Computed values

A15 Mo3Si [No. 223] by GGA-PBEsol → density of states within about 0.4 eV of the Fermi level 0.481 states/eV per atom
Y2CH2 [No. 164], substitutional N impurity at the C site (N_C), sublattice concentration 1/6 by GGA-PBE → density of states within about 0.4 eV of the Fermi level 0.180 states/eV per atom